Simulation summary

orthorhombic Hf$_{3}$TaC$_{4}$ (space group Cmmm, orthorhombic) by r2SCAN meta-GGA => bulk modulus B$_{0}$ 270 GPa
TaFe2Cu3 (space group P6/mmm) by DFT (PBEsol) => bulk modulus B$_{0}$ 185 GPa
orthorhombic LiCa$_{2}$Ge$_{3}$ (space group Fmmm, orthorhombic) by DFT (PBEsol) => bulk modulus B$_{0}$ 47 GPa
orthorhombic V$_{2}$Te (space group Pmmn, orthorhombic) by r2SCAN meta-GGA => bulk modulus B$_{0}$ 74 GPa
YCuO3 (space group Pbcm) by r²SCAN+U => bulk modulus B$_{0}$ 145 GPa
trigonal Rh$_{2}$Ir$_{2}$Cu (space group P-3m1, trigonal) by r2SCAN meta-GGA => bulk modulus B$_{0}$ 288 GPa
Cs2HgBe11NiHf12Te12 (space group P1) by r²SCAN+rVV10 => bulk modulus B$_{0}$ 39 GPa
hexagonal Ti$_{4}$Au$_{4}$C$_{3}$ (space group P-6m2, hexagonal) by r2SCAN meta-GGA => bulk modulus B$_{0}$ 179 GPa
Sc4SeS2 (space group R-3m) by r2SCAN meta-GGA => bulk modulus B$_{0}$ 86 GPa
orthorhombic Ti$_{3}$SiO (space group Cmcm, orthorhombic) by r2SCAN meta-GGA => bulk modulus B$_{0}$ 182 GPa
TaMo13As (space group P4/nmm) by DFT (PBEsol) => bulk modulus B$_{0}$ 243 GPa
rhombohedral Sc$_{12}$V$_{8}$C$_{19}$ (space group R3m, rhombohedral) by r2SCAN meta-GGA => bulk modulus B$_{0}$ 185 GPa
bayerite aluminum hydroxide (space group P2$_{1}$/c, monoclinic) by r²SCAN+D4 => bulk modulus B$_{0}$ 62 GPa [experiment: Al(OH)3 (phase not stated): bulk modulus = 49 GPa]
CsNaO (space group P213) by DFT (PBEsol) => bulk modulus B$_{0}$ 28 GPa
orthorhombic BaAl$_{4}$ (space group Cmcm, orthorhombic) by r2SCAN meta-GGA => bulk modulus B$_{0}$ 53 GPa
half-Heusler MgNiSb by r²SCAN+rVV10 => bulk modulus B$_{0}$ 96 GPa
cubic Cs$_{2}$LiAlCl$_{6}$ (space group Fm-3m, cubic) by r2SCAN meta-GGA => bulk modulus B$_{0}$ 25 GPa
Cu3Ge2Nb2O12 (space group P-1) by r²SCAN+U => bulk modulus B$_{0}$ 94 GPa
InAlF6 (space group R-3) by r2SCAN meta-GGA => bulk modulus B$_{0}$ 30 GPa
hexagonal Hf$_{2}$W$_{3}$C$_{5}$ (space group P6$_{3}$/mmc, hexagonal) by r2SCAN meta-GGA => bulk modulus B$_{0}$ 331 GPa
orthorhombic SrRh (space group Cmcm, orthorhombic) by r2SCAN meta-GGA => bulk modulus B$_{0}$ 51 GPa
cubic Sc$_{3}$Hf$_{3}$Ru$_{8}$Bi$_{2}$ (space group Pm-3m, cubic) by DFT (PBEsol) => bulk modulus B$_{0}$ 192 GPa
orthorhombic Li$_{2}$GeSe$_{3}$ (space group Cmc2$_{1}$, orthorhombic) by r²SCAN+rVV10 => bulk modulus B$_{0}$ 29 GPa
cubic ordered V$_{3}$Ge$_{0.5}$Si$_{0.5}$ (space group Pm-3, cubic) by r2SCAN meta-GGA => bulk modulus B$_{0}$ 201 GPa